Task: estimate the PET-OMat-S (machine-learned potential) result for the (111) surface of Ti2Co6B (Fm-3m) (4.2 Å film).
Answer: surface energy γ 2.41 J/m2

Task: estimate the PBEsol result for the (11-20) trigonal InAl3P2Sb2 surface (P3m1) (d_slab = 10.4 Å).
Answer: surface energy γ 0.54 J/m2

Q: What does WC give for the (0001) surface of corundum-type In2O3 (R-3c) (7.3 Å film)?
A: The surface energy γ is 1.16 J/m2.

Q: What does HSE06 give for the (010) orthorhombic Cs2PdTe2 surface (Immm) (d_slab = 8.2 Å)?
A: The surface energy γ is 0.28 J/m2.

Task: estimate the HSE06 result for the (001) tetragonal IrPt surface (I4_1/amd) (d_slab = 15.5 Å) (remark: doubtful: it includes the strain energy of another functional's geometry).
Answer: surface energy γ 2.74 J/m2

Task: estimate the HSE06 result for the (11-20) surface of YCuSi (P-6m2) (12.2 Å film) (remark: doubtful: it includes the strain energy of another functional's geometry).
Answer: surface energy γ 1.58 J/m2

Task: estimate the HSE06 result for the (010) orthorhombic TiNb2Mo3 surface (Cmm2) (d_slab = 9.0 Å) (remark: doubtful: it includes the strain energy of another functional's geometry).
Answer: surface energy γ 2.70 J/m2

Task: estimate the optB88-vdW result for the (001) orthorhombic RuRh5Al6 surface (Immm) (d_slab = 18.9 Å) (remark: doubtful: it includes the strain energy of another functional's geometry).
Answer: surface energy γ 2.16 J/m2

Q: What does r2SCAN+rVV10 give for the (010) monoclinic Fe3Si4 surface (C2/m) (d_slab = 9.0 Å)?
A: The surface energy γ is 2.09 J/m2.

Task: estimate the optB88-vdW result for the (010) surface of Si3CSn2 (Cm) (5.8 Å film) (remark: doubtful: it includes the strain energy of another functional's geometry).
Answer: surface energy γ 1.12 J/m2

Task: estimate the PBEsol result for the (101) surface of Sc3NiZn2 (P4/mmm) (12.3 Å film).
Answer: surface energy γ 1.60 J/m2

Task: estimate the LDA result for the (110) monoclinic ZnGa4Al5 surface (P2/m) (d_slab = 8.1 Å) (remark: doubtful: it includes the strain energy of another functional's geometry).
Answer: surface energy γ 0.85 J/m2

Q: What does HSE06 give for the (11-20) rhombohedral InAl3PAs3 surface (R3m) (d_slab = 8.1 Å)?
A: The surface energy γ is 0.75 J/m2.

Task: estimate the PBEsol result for the (110) cubic TaIrZn2 surface (F-43m) (d_slab = 10.9 Å).
Answer: surface energy γ 2.10 J/m2

Q: What does HISS give for the (010) surface of Fe4Co3PtNi2 (Amm2) (7.2 Å film) (remark: doubtful: it includes the strain energy of another functional's geometry)?
A: The surface energy γ is 1.54 J/m2.

Q: What does PBEsol give for the (11-20) rhombohedral Sc2SbS surface (R3m) (d_slab = 9.3 Å)?
A: The surface energy γ is 1.08 J/m2.